Computed values

With HSE06, we obtain for Pb at the In position in a-InGaZnO (atomic ratio In:Ga:Zn:O = 14.3:14.3:14.3:57.1) (average over sites) (remark: this method failed its lab check; a learned potential made the glass) a (+1/0) level relative to the valence band maximum of 2.11 eV, a (+1/0) level's depth below the conduction band minimum of 0.58 eV, a (0/-1) level relative to the valence band maximum of 1.77 eV, a (0/-1) level's depth below the conduction band minimum of 0.92 eV, a (+1/-1) level relative to the valence band maximum of 1.94 eV and a (+1/-1) level's depth below the conduction band minimum of 0.75 eV. With r2SCAN+rVV10, we obtain for amorphous (SiO2)0.851(P2O5)0.063(B2O3)0.046(Al2O3)0.04 (remark: a learned potential made the glass) a material density of 2.278 g/cm3, an E-modulus of 63.084 GPa, a mean cation coordination number of 3.935, an average distance between bonded atoms of 1.606 Å and a formation energy of -2.856 eV/atom.